Simulation summary

Phosphorus substituting for sulfur (next to 1 Mo and 2 W) in SnW2MoS8 in Pmm2 (1 in 16) was studied in rev-vdW-DF2, where its N(E) within ~0.4 eV of EF equals 0.312 states/eV per atom.
The (100) surface of BaAu3Ge in I4mm (4.7 Å film) was studied in PET-OMAD-S (machine-learned potential), where its specific surface energy equals 0.65 J/m2.
Ni7GaP2 in I4/mmm was studied in r²SCAN+rVV10, where its formation energy from the elements equals -0.47 eV per atom.
Within MACE-MPA-0 (machine-learned potential), a neutral Nb vacancy (8-fold site) in Nb5Ge3 in P63/mcm (32-atom cell, Ge-rich) is found to have an E_f of 0.51 eV.
Within SevenNet-l3i5 (machine-learned potential), CrNi5 in P-62m is found to have a formation energy from the elements of -0.07 eV per atom.
Within HISS, a sheet of Ga2SnI6 in R3 (4 layers) is found to have a theoretical direct gap Eg,dir of 3.030 eV and a hole eff. mass (directional harmonic avg.) of 5.678 m₀.
The (001) surface of Zr2ZnN in Cmcm (6.6 Å film) was studied in HISS, where its E_vac − EF equals 3.45 eV.
RhTeBr in C2/m was studied in r²SCAN+D3(BJ)-ATM, where its hole eff. mass (directional harmonic avg.) equals 1.063 m₀.
Within r²SCAN, MgY2Ni9 in R3m is found to have a N(E) within ~0.4 eV of EF of 0.824 states/eV per atom, a near-EF spin polarization of -40.17 %, an isotropic shear modulus μ (Hill approximation) of 65.20 GPa, a VRH-averaged elastic modulus E of 170.3 GPa, an elastic stiffness c11 of 236.1 GPa and an elastic stiffness c12 of 112.2 GPa.
Within r²SCAN, Ga4NPAs2 in I-42m is found to have an isotropic shear modulus μ (Hill approximation) of 58.45 GPa, a VRH-averaged elastic modulus E of 145.3 GPa, an elastic stiffness c11 of 148.9 GPa, an elastic stiffness c12 of 67.79 GPa, an elastic stiffness c13 of 67.74 GPa and an elastic stiffness c33 of 145.4 GPa.
Se substituting for Cl (2-fold site) in H4CdCN2OCl2 in P-1 (1 in 8) was studied in r²SCAN+rVV10, where its energy of substitution equals 2.88 eV.
Within r²SCAN+D3(BJ), Ag2Al in C2/c is found to have a N(E) within ~0.2 eV of EF of 0.294 states/eV per atom.
Chlorine substituting for oxygen (site 3 of 4) in MgZnO2 in Cmmm (1 in 12) was studied in HSE, where its theoretical widest band gap in the vicinity of the Fermi level equals 3.032 eV and its theoretical E_gap (HOMO-LUMO) equals 0.000 eV. Experimentally, Mg0.5Zn0.5O (alloy) has a band gap of 4.5 eV (film).
Within PBEsol+U, Ta2VO6 in P-31m (remark: doubtful) is found to have an electron effective mass m* of 1.43 m₀.
AgCuNiSn(010) surface in P2_1/m (4.3 Å film) was studied in HSE (remark: doubtful: it includes the strain energy of another functional's geometry), where its specific surface energy equals 0.95 J/m2.
Within HSE, nickel substituting for iron in barium iron tantalate in Fm-3m (1 in 4) (remark: not the ground state; doubtful: it includes the strain energy of another functional's geometry) is found to have an energy of substitution of 2.69 eV.